First-principles data

Calculations on monoclinic Cr3Te4 with DFT-r2SCAN yield a mass density of 6.30 g/cc, an energy relative to competing phases of -14 meV per atom, a cohesive energy per atom of 3.25 eV/atom and a D(E_F) of 0.32 per eV per atom.
Calculations on SrTi4As6O24 [R-3] with DFT-r2SCAN yield a mass density of 3.75 g/cc, an energy relative to competing phases of -9 meV per atom and a cohesive energy per atom of 5.19 eV/atom.
With r2SCAN+rVV10, we obtain for Ge9Se16F4 [P1] a mass density of 4.41 g/cc, an energy relative to competing phases of 16 meV per atom and a cohesive energy per atom of 3.55 eV/atom.
Calculations on SnHgAg2Te4 [I-4] with r2SCAN+rVV10 yield a mass density of 6.51 g/cc, an energy relative to competing phases of 16 meV per atom and a cohesive energy per atom of 2.71 eV/atom.
With DFT-r2SCAN, we obtain for Ga2Fe3 [R-3m] a mass density of 7.44 g/cc, an energy relative to competing phases of 64 meV per atom, a cohesive energy per atom of 3.99 eV/atom and a D(E_F) of 0.48 per eV per atom.
With DFT-r2SCAN, we obtain for rhombohedral Cr2S3 a mass density of 3.86 g/cc and a cohesive energy per atom of 4.21 eV/atom. Experiment gives it a density of 3.77 g/cm³ (rhombohedral). Experiment gives Cr2S3 (phase not stated) a cohesive energy of 4.05 eV per atom (heats of formation).
With vdW-DF-cx, we obtain for PaRbBr6 [R-3m] a mass density of 4.41 g/cc and an energy relative to competing phases of -53 meV per atom.
Calculations on Th2La2O7 [Fd-3m] with r2SCAN+rVV10 yield a mass density of 7.75 g/cc, an energy relative to competing phases of 128 meV per atom and a cohesive energy per atom of 7.63 eV/atom.